Task: estimate the r²SCAN result for the 121Sb Mössbauer spectrum of CuSbOSe (space group Pmc21).
Answer: mean IS (vs. InSb) -5.91 mm/s

Task: estimate the r2SCAN+rVV10 result for Sb-121 Moessbauer spectrometry of GeSb₄S₇ (space group P2₁/m).
Answer: mean IS (vs. InSb) -5.78 mm/s